Computed values

optB86b-vdW run on YB6 (Pm-3m), Mg substitutional on Y (MgY), 1/8 substitution finished: DOS within ~0.4 eV of EF = 0.123 states/eV per atom
r²SCAN-L run on W2Ta (P63/mmc) finished: DOS within ~0.4 eV of EF = 0.801 states/eV per atom
WC run on (100)-oriented Cu2Ti surface (Cmcm), 11.8 Å slab finished: DOS within ~0.4 eV of EF = 0.953 states/eV per atom
HSE06 run on Zn2AuLaSi (C2), Ge substitutional on Si (GeSi), 1/5 substitution finished: DOS within ~0.4 eV of EF = 0.293 states/eV per atom
r2SCAN run on Mg2Au4AgZn (P4/mmm) finished: DOS within ~0.4 eV of EF = 0.260 states/eV per atom
PBEsol run on Pd3Ni (C2/m), Fe substituting for Pd (site 1 of 3), 1 in 24 finished: DOS within ~0.4 eV of EF = 1.428 states/eV per atom, spin polarisation of the electronic states near the Fermi level = -39.70 %, net spin magnetization integrated over the cell = 16.2 μB, highest spin magnetic moment among all atomic sites = 3.233 μB
LDA run on Al4Ni2TaTi (Pmm2) finished: DOS within ~0.4 eV of EF = 0.696 states/eV per atom
r²SCAN-L run on InPd6Zr (P4/mmm), Nb substitutional on Zr (NbZr), 1/4 substitution (remark: doubtful: the average over energy may be far from the value at the Fermi level itself, and can even change the other way) finished: DOS within ~0.4 eV of EF = 0.340 states/eV per atom
r²SCAN+rVV10 run on Al3PdSc3Si2 (P31m) finished: DOS within ~0.4 eV of EF = 0.398 states/eV per atom
GFN1-xTB (tight binding) run on Ge5Si7C4 (P1) finished: DOS within ~0.4 eV of EF = 0.152 states/eV per atom
PBEsol run on MAX-phase GaTa2C, Bi substitutional on Ga (BiGa), 1/8 substitution finished: DOS within ~0.4 eV of EF = 0.391 states/eV per atom
N12 run on ZnAuY2 (P4/mmm), Pd substitutional on Au (PdAu), 1/8 substitution finished: DOS within ~0.4 eV of EF = 0.727 states/eV per atom
PBEsol run on AgNi3Ca2Sb4 (P-4m2) finished: DOS within ~0.4 eV of EF = 0.475 states/eV per atom
BEEF-vdW run on Ga2Cu2Ag (P4/mbm) finished: DOS within ~0.4 eV of EF = 0.214 states/eV per atom
HSE06 run on L12 Rh3Zr (Pm-3m), Hf substitutional on Zr (HfZr), 1/8 substitution finished: DOS within ~0.4 eV of EF = 0.585 states/eV per atom
WC run on Rh2MgSi (P4/mmm), Hg substitutional on Mg (HgMg), 1/8 substitution finished: DOS within ~0.4 eV of EF = 0.309 states/eV per atom
PBEsol run on GaCuPd4As (P4/mmm) finished: DOS within ~0.4 eV of EF = 0.394 states/eV per atom
PBEsol run on AuZrHf2N (P4/mmm) finished: DOS within ~0.4 eV of EF = 0.598 states/eV per atom, Voigt–Reuss–Hill shear modulus = 88.38 GPa, VRH Young's modulus = 228.4 GPa, Hf3AuN–Zr3AuN mixing energy (Pm-3m endmembers as reference) = -0.729 meV atom⁻¹, Poisson's ratio (Hill) = 0.292, longitudinal wave speed cL in a polycrystal = 4.803 km/s
HSE06+D3(BJ) run on 1T-TaS2, Zn substitutional on Ta (ZnTa), 25% Zn doping finished: DOS within ~0.4 eV of EF = 0.230 states/eV per atom
PBEsol run on Al2NiNb (I-4m2), Cd substitutional on Al (CdAl) (site 2 of 2), 25% Cd doping finished: DOS within ~0.4 eV of EF = 0.737 states/eV per atom
HISS run on GaPt9Hf2 (P4/mmm), neutral vacancy on the Pt sublattice (VPt) (site 1 of 4), simulation box of 24 atoms finished: DOS within ~0.4 eV of EF = 0.269 states/eV per atom
MGGAC run on Cu4NiCo7 (P3m1) finished: DOS within ~0.4 eV of EF = 0.661 states/eV per atom, spin polarisation of the electronic states near the Fermi level = -55.74 %, highest spin magnetic moment among all atomic sites = 1.901 μB
HSE06 run on Zn3MgBa2Si4 (P-4m2), La substitutional on Ba (LaBa), 1/8 substitution finished: DOS within ~0.4 eV of EF = 0.178 states/eV per atom
MS-PBEl run on PdTa3 (Pm-3n) finished: DOS within ~0.4 eV of EF = 0.990 states/eV per atom